Relaxed structures from a DFT study of B on Si's site next to Hf on Si's site in Si3N4 (P63/m)

They can include metastable forms, forms that only their symmetry keeps from distorting, and reference structures, such as a clean host or a free molecule. Many lattices were held, and may come from another functional. Learned potentials proposed many of the starting structures, and made any amorphous part.

A supercell with the defect (1 B, 1 Hf, 96 N and 70 Si atoms, net moment 1 μB), relaxed in HSE06:
168
Lattice="0 -13.173 0 11.4082 -6.5865 0 -3.8027 6.5865 11.6245" pbc="T T T"
N 8.624 -15.336 0.729
N 3.776 -14.931 0.723
Si 5.484 -14.514 0.73
Si 10.028 -14.316 0.733
B 2.378 -14.183 0.721
N 5.369 -12.825 0.732
N 1.379 -11.153 0.718
N 8.945 -11.211 0.736
Si -0.211 -10.485 0.715
Si 7.385 -10.463 0.736
N -0.003 -8.769 0.725
N 7.621 -8.754 0.723
N 4.819 -8.743 0.722
Si 1.592 -8.101 0.724
Si 9.215 -8.085 0.718
Si 6.229 -7.723 0.718
N 1.388 -6.37 0.724
N 8.999 -6.364 0.715
N 5.216 -4.615 0.718
Hf 3.365 -3.76 0.72
N 1.226 -2.242 0.721
N 2.326 -13.397 2.069
Si 2.208 -11.673 2.142
Si 0.263 -2.675 2.147
N 10.386 -17.583 2.156
Si 7.819 -15.837 2.18
N 6.235 -15.104 2.165
N 10 -13.373 2.193
Si 5.204 -11.951 2.198
Si 9.787 -11.646 2.187
N 3.795 -10.963 2.177
N 6.586 -10.923 2.209
Si 4.01 -9.244 2.179
N 2.425 -8.536 2.186
N 10.082 -8.53 2.152
N 6.199 -6.785 2.18
Si 1.282 -5.49 2.239
Si 8.98 -5.42 2.165
Si 6.014 -5.06 2.176
N -0.038 -4.386 2.169
N 7.604 -4.374 2.191
N 2.656 -4.502 2.407
N 3.795 -2.22 3.51
Si 2.402 -1.148 3.539
N 8.617 -15.334 3.635
Si 5.39 -14.682 3.617
Si 10.033 -14.33 3.648
N 5.213 -12.955 3.622
N 1.381 -11.218 3.605
Si -0.208 -10.522 3.604
N -0.012 -8.809 3.636
N 4.824 -8.751 3.636
N 7.629 -8.759 3.636
Si 1.575 -8.138 3.65
Si 9.226 -8.095 3.61
Si 6.233 -7.732 3.632
N 9.018 -6.374 3.611
N 5.177 -4.616 3.647
N 1.022 -2.185 3.622
N 8.972 -11.206 3.65
Si 7.405 -10.467 3.655
N 1.316 -6.434 3.688
Si 3.574 -3.951 3.711
N 2.414 -0.222 5.025
N -1.017 2.161 5.05
Si 5.189 -12.015 5.084
Si 2.224 -11.666 5.05
N 3.81 -10.978 5.075
N 6.589 -10.989 5.094
Si 4.017 -9.261 5.088
N 2.424 -8.57 5.1
N -1.409 -6.801 5.11
N 6.199 -6.791 5.092
Si 1.367 -5.449 5.114
Si 8.983 -5.435 5.065
Si -1.591 -5.075 5.098
Si 6.018 -5.067 5.096
N -0.001 -4.395 5.089
N 7.608 -4.387 5.087
Si 0.216 -2.679 5.071
Si 7.813 -2.67 5.084
N -1.366 -1.97 5.069
N 6.218 -1.97 5.071
N 2.782 -4.435 5.156
N 8.618 -15.345 6.541
N 5.214 -12.969 6.533
N 1.386 -11.217 6.501
Si -0.201 -10.517 6.486
Si 7.4 -10.505 6.548
N 4.814 -8.756 6.546
N 7.605 -8.789 6.539
Si 9.197 -8.115 6.519
Si 6.225 -7.743 6.542
N 9.002 -6.393 6.507
N 1.021 -2.173 6.522
N 3.808 -2.202 6.506
Si 5.397 -1.521 6.535
Si 2.426 -1.158 6.496
N 8.984 -11.218 6.554
N -0.001 -8.797 6.564
Si 1.589 -8.115 6.554
Si -1.381 -7.748 6.57
N 1.406 -6.392 6.568
N 5.187 -4.615 6.553
Si 3.6 -3.919 6.575
N -1.019 2.147 7.908
Si 5.182 -12.019 7.986
N 3.805 -10.976 7.98
N 6.588 -11.008 7.992
Si 4.009 -9.259 7.999
N 2.412 -8.564 8.016
N -1.391 -6.809 8.039
N 6.19 -6.796 7.995
Si 1.384 -5.43 8.008
Si -1.583 -5.079 8.007
Si 6.018 -5.07 8.003
N 0.006 -4.391 7.992
N 2.784 -4.402 8.017
N 7.607 -4.393 7.994
Si 0.217 -2.673 7.979
Si 7.82 -2.678 7.995
N -1.375 -1.981 7.973
N 6.238 -1.965 7.988
N 2.405 -0.21 7.956
Si -2.435 1.137 7.959
Si 2.217 1.515 7.963
Si 7.395 -10.521 9.446
N 7.593 -8.809 9.444
N 4.813 -8.75 9.449
Si 6.229 -7.744 9.447
N 5.172 -4.613 9.449
Si 3.603 -3.88 9.448
N 1.023 -2.164 9.431
N 3.828 -2.172 9.43
Si -2.228 -1.552 9.421
Si 5.424 -1.507 9.45
Si 2.432 -1.146 9.423
N -2.488 0.151 9.386
N 5.218 0.215 9.441
N 1.375 1.965 9.413
Si -0.228 2.633 9.353
N -2.782 4.403 9.444
Si 1.586 -8.096 9.469
Si -1.402 -7.735 9.527
N 1.408 -6.37 9.469
N -2.424 -4.632 9.454
N -0.01 -8.808 9.562
N -1.147 2.084 10.658
Si -2.52 1.096 10.834
Si 5.178 -12.006 10.889
N 3.801 -10.961 10.876
N 6.583 -10.996 10.896
Si 4.015 -9.252 10.903
N 2.431 -8.519 10.92
N 6.196 -6.786 10.901
Si 1.4 -5.365 10.891
Si -1.597 -5.086 10.917
Si 5.985 -5.058 10.909
N -0.009 -4.376 10.892
N 7.568 -4.385 10.912
N 2.783 -4.335 10.889
Si 0.208 -2.657 10.889
N -1.377 -1.949 10.885
N 6.279 -1.942 10.909
N 2.398 -0.2 10.877
Si 2.211 1.525 10.885
Si -3.539 3.912 10.919
N -1.477 -6.81 10.995
